First-principles data

Q: What does r2SCAN on r2SCAN+rVV10 geometries give for a surface Hf atom (bonded to 6 O, and to O of the adsorbate; 1.6 Å below the adsorbate-free surface's top heavy atom) beside the adsorbed product of the step O-AlMeCl* + H2O → O-AlCl(OH)* + CH4 (earlier: AlMe2Cl monomer binds at O-H and loses Me as CH4) on OH-terminated m-HfO₂(1̄11) (terminal OH: 2.3 nm⁻², bridging OH: 2.3 nm⁻²) (at a coverage of 0.76/nm²) (remark: the product may have lower forms)?
A: The Bader charge on Hf in the ground state is 2.67 e and the Hf Bader charge (core-hole state, incl. hole charge) is 2.81 e.